First-principles data

* tetragonal C3NbTaTi (space group I4mm): DFT-PBEsol lowest optical phonon at the zone centre (negative if imaginary) 165.0 cm⁻¹
* Sr2ZrSnO6 (space group I4/m): MACE-MPA-0+D3(BJ) (machine-learned potential) lowest optical phonon at the zone centre (negative if imaginary) -80.06 cm⁻¹
* orthorhombic Si2TiZr (space group Pmc21): PET-OMat-S (machine-learned potential) lowest optical phonon at the zone centre (negative if imaginary) 144.7 cm⁻¹
* orthorhombic IrNiSi2 (space group Pmc21): PET-OMat-S (machine-learned potential) lowest optical phonon at the zone centre (negative if imaginary) 109.2 cm⁻¹